Simulation summary

disilicon carbide (Si₂C) in Cm, S_{C} center (site 1 of 4), sublattice concentration 1/12 | mBEEF | density of states within about 0.4 eV of the Fermi level: 0.044 states/eV per atom